First-principles data

Crystal, System, Functional, Remark, Result
"NH₂/NH-terminated a-Si₃N₄ (4.3 NH₂ nm⁻², 4.3 NH nm⁻²)", "etch step (*N)3Si(NH2) + HF(g) → (*N)3SiF + NH3(g) (HF replacing NH2, with a neighbouring group of the surface as the proton's relay), at the Si that starts bonded to N at 1.72, N at 1.75, N at 1.77 and N at 1.77 Å, whose 1.72 Å bond breaks, 1.16 nm² cell", RPBE//r2SCAN+rVV10, "not checked against measurements; its edge-sharing tetrahedra may be unusually reactive; one patch of a glass that a learned potential made; one site of one small amorphous model; the surface is metastable, as it has a lower form", net energy change from isolated reactants to isolated products -1.18 eV; reaction energy from separated reactants to adsorbed products -1.16 eV; desorption energy E_des of the volatile product -0.02 eV
dissociation step *SiF₂(CH₃)₂ → *SiF₂CH₃ + *CH₃ on the (111) facet of Pt, -, optB88-vdW//rev-vdW-DF2, not checked against measurements, ΔE_rxn (species adsorbed separately) -0.88 eV
"cleavage of H from cyclo[CH₂CH₂CH₂CH₂CH]*, yielding cyclo[CH₂CH₂CH₂CHCH]* and H*, on the (101) facet of Al/Cu-terminated θ-CuAl₂", -, rev-vdW-DF2, not checked against measurements, ΔE_rxn (species adsorbed separately) 0.57 eV
clean Ta(110), "reaction Ru(dmbd)(CO)3 → Ru(dmbd)(CO)2* + CO* (dissociative adsorption; dmbd = 2,3-dimethylbutadiene), 1.23 nm² cell", rev-vdW-DF2//r2SCAN+rVV10, not checked against measurements, E_rxn at the most stable site found (product vs. separated reactants) -7.49 eV
CH₃CH(CH₃)NC(C)NCH(CH₃)CH₃* → CH₃CH(CH₃)NCC* + CH₃CH(CH₃)N* on Co/Si-terminated CoSi₂(110), -, rev-vdW-DF2, not checked against measurements, ΔE_rxn (species adsorbed separately) 0.10 eV
reaction Al(acac)Cl* → Al(acac)* + Cl* on Al-terminated Ni2Al3(10-11), acac: acetylacetonate, rev-vdW-DF2, this method puts whole depositions too far uphill, ΔE_rxn (species adsorbed separately) 0.22 eV
surface reaction NH₃(ads) → NH₂(ads) + H(ads) on Rh(111) precovered with 1.9 ethylcyclopentadienyl groups per nm², 1.57 nm² cell, RPBE//rev-vdW-DF2, not checked against measurements, ΔE_rxn (species adsorbed separately) 0.10 eV
elementary step H₂O* → OH* + H* on O-covered Ir(211) with 9.1 preadsorbed O atoms per nm², 1.09 nm² cell, rev-vdW-DF2, "not checked against measurements; the layer rearranges into a lower form than its reference; the layer rearranges into a higher form than its reference, and a lower one may exist; the layer has a lower arrangement that the search missed; the search may have missed a lower arrangement of the layer", ΔE_rxn (species adsorbed separately) 0.75 eV
"mono-F-terminated Ge(110), one F per top-layer Ge", "etch step (*Ge)(*GeF)GeF2 + F(g) → (*GeF)GeF3 + *Ge• (F• breaking the Ge-Ge back bond; once the site has reacted with 1 F2), 1.36 nm² cell", rev-vdW-DF2//r2SCAN+rVV10, not checked against measurements, "energy change from the separated reactants to the product -3.67 eV; reaction energy ΔE = E(product) − E(separated reactants), most favorable site found -3.89 eV"
dissociation of adsorbed CH₃OH into adsorbed CH₃O and H on N(CH₃)₂-precovered Mo(321) (3.6 N(CH₃)₂ per nm²), 1.11 nm² cell, r2SCAN+rVV10//rev-vdW-DF2, not checked against measurements, ΔE_rxn (species adsorbed separately) -2.06 eV
dissociation step *SiCl₃CH₃ → *CH₃ + *SiCl₃ on the (0001) facet of Co, -, optB88-vdW//rev-vdW-DF2, not checked against measurements, ΔE_rxn (species adsorbed separately) -0.57 eV
bond cleavage in Mo(NH₃)I₃* yielding Mo(NH₂)I₃* and H* on the Mo/N-terminated (001) facet of β-phase Mo₂N, -, rev-vdW-DF2, "this method puts whole depositions too far uphill; close to its periodic image, so may depend on the cell's size; the program warned about an electronic state", ΔE_rxn (species adsorbed separately) -1.42 eV
reaction AlH2(N(CH3)2)* → AlH2* + N(CH3)2* on Al-terminated D023-ZrAl3(110), -, RPBE//rev-vdW-DF2, this method puts whole depositions too far uphill, ΔE_rxn (species adsorbed separately) -0.01 eV
H/Si(100)-(2×1) with H-Si-Si-H dimers, "etch step (*Si)2(*SiH)SiBr + Br2(g) → (*Si)2SiBr2 + *SiHBr (Br2 breaking the Si-Si dimer bond), 1.18 nm² cell", r2SCAN+rVV10, not checked against measurements; the molecule's second half may instead land elsewhere or escape, E_rxn (product minus isolated reactants) -2.39 eV
"Si₀.₅Ge₀.₅(100)-(2×1), with one F on each dimer atom", "etch step (*Si)SiF3 + *Ge-F → *Si + *Ge + SiF4(g) (SiF4 leaving, with a neighbour's F; once the site has reacted with 2 F2), at a site where one Si atom starts bonded to F at 1.56, F at 1.59, F at 1.60, Si at 2.34 Å, 1.22 nm² cell", RPBE//r2SCAN+rVV10, not checked against measurements; one random arrangement of the alloy; the atom is taken from another neighbour than the equation's, "reaction energy with products at infinite separation, best site found -1.13 eV"
surface reaction AlH(CH₃)₂* → AlH(CH₃)* + CH₃* on NiAl(110) (Al/Ni termination) precovered with 1.2 iPr-dad/nm², "1.64 nm² cell, iPr-dad: 1,4-diisopropyl-1,4-diazabutadiene", RPBE//rev-vdW-DF2, this method puts whole depositions too far uphill, ΔE_rxn (species adsorbed separately) 0.54 eV